Simulation summary

Formula & Space group & Method & Computed bandgap [eV] & measured \\
\hline
C11H14ClNOS & P2_1 & hybrid DFT (HSE06) & 3.50 & - \\
LaCo2Ga & R-3m & DFT (r2SCAN) & 0.00 & - \\
SrRuF5 & C2/c & hybrid DFT (HSE06) & 2.67 & - \\
MnO8TaZr2 & C2/m & hybrid DFT (HSE06) & 2.69 & - \\
CoLaSb & Cmcm & DFT (r2SCAN) & 0.00 & - \\
Bi8Ti4O21 & C2 & hybrid DFT (HSE06) & 2.77 & - \\
ISbZn & Cmcm & hybrid DFT (HSE06) & 1.20 & - \\
C20H28CuN10O8 & P-1 & hybrid DFT (HSE06) & 4.25 & - \\
Br2I4K2Pu & C2/m & r2SCAN+U & 0.80 & - \\
TiWZr & Imma & DFT (r2SCAN) & 0.00 & - \\
Ca2Pt4Ga3Bi & P-4m2 & DFT (r2SCAN) & 0.00 & - \\
B4Mo2Ta & Immm & DFT (r2SCAN) & 0.00 & - \\
AgCl5V & C2/c & hybrid DFT (HSE06) & 1.63 & - \\
Mo3S3Br & R-3 & hybrid DFT (HSE06) & 0.00 & band gap 0 eV (PbMo6S8 type, a metal, no gap) \\
Na2Sc2Se6Zr & C2/m & hybrid DFT (HSE06) & 1.74 & - \\
La9InAl2 & P4/mmm & DFT (r2SCAN) & 0.00 & - \\